DFT results

HfNb2N in P4/nmm by hybrid DFT (HSE06) -> K0 212 GPa